Computed values

crystal; symmetry; functional; magnetization M [Bohr magnetons per atom]
Sc2Fe3Si; P63/mmc, No. 194; DFT-r2SCAN; 0.00